Crystal, Symmetry, System, Functional, DOS near EF (about ±0.2 eV) [states/eV per atom], Fermi-surface average of vF [10⁵ m/s], Largest local spin magnetic moment μ_spin [μB]
CoAl2, #225, in the unit cell of PtAl2, PBEsol, 0.722, 5.121, 0.000